At the r2SCAN+rVV10 level, FeC4O4 in Ibam (+2% uniaxial strain along [100]) shows a hole conductivity effective mass (directional harmonic mean) of 2.744 m_e, a strain energy Es of 0.098 meV atom⁻¹ and a uniaxial stress (tension positive) of 0.461 GPa.
According to r2SCAN+rVV10, C2ZnN2Te2 in C2/m (at 0.5 GPa) has an atomic volume of 22 Å^3/atom.
Experiment gives MnS (wurtzite, P63mc) an ordered moment of 5 μB (for Mn). At the DFT-PBEsol level, rambergite (MnS) (spins parallel) shows a density of states N(E) averaged over approximately EF ± 0.4 eV of 0.537 states/eV per atom, a spin polarisation near the Fermi level of -55.11 % and a max. atomic spin moment ms of 4.284 μB.
At the DFT (r2SCAN) level, CuHgInTe3 in Cm shows an a-axis length of 14.89 Å, a cell length b of 4.483 Å, a c-axis lattice parameter of 6.354 Å, a volumetric mass density of 6.595 g/cm3, an average distance from each atom to its closest neighbor of 2.658 Å and a cell angle beta (conventional cell) of 115.3 degrees.